Task: estimate the r2SCAN result for Ti6CrFe5 (Immm).
Answer: volume 13.6 Å³/atom

Q: What does r2SCAN give for Pt3Zn5 (Cmmm)?
A: The states at Fermi level with spin-orbit coupling is 0.22 per eV per atom and the cohesive energy with spin-orbit coupling is 3.34 eV/atom.

Q: What does r2SCAN give for Rh3PdGe4 (Pm)?
A: The mean Bader basin volume (Rh) is 16.6 Å³, the mean Bader basin volume (Pd) is 16.8 Å³ and the mean Bader basin volume (Ge) is 14.0 Å³.

Q: What does r2SCAN give for SrCa3S4 (Cmmm)?
A: The volume is 24.2 Å³/atom.